DFT results

1. Er3Cu4Sn4 [C2/m]: r2SCAN L* value 75, a* value -2, b* value -2, chroma in the CIE L*a*b* colour space 2